{"formula": "vanadium tin platinum selenide (VSnPt2Se8)", "sg": "C2/m, no. 12", "xc": "rVV10", "cell volume per atom [A^3/atom]": 23}
{"formula": "intermetallic W3Mo5", "sg": "Pmm2, no. 25", "xc": "PBEsol", "density of states within about 0.4 eV of the Fermi energy [states/eV per atom]": 0.584, "Hill shear modulus [GPa]": 135.9, "Young's modulus E in the Hill approximation [GPa]": 353.6, "Poisson's ratio (Hill)": 0.301}
{"formula": "intermetallic Ru5Al6", "sg": "C2/m, no. 12", "case": "Ni dopant on an Al site (13-fold site), 1 in 18", "xc": "HSE06", "density of states within about 0.4 eV of the Fermi energy [states/eV per atom]": 0.414}
{"formula": "Ca2NCl (calcium nitride chloride)", "sg": "P6_3/mmc, no. 194", "case": "neutral N-site vacancy, 32-atom cell, from the pure elements", "xc": "LDA", "remark": "doubtful: it includes the strain energy of another functional's geometry", "defect formation energy [eV]": 4.3}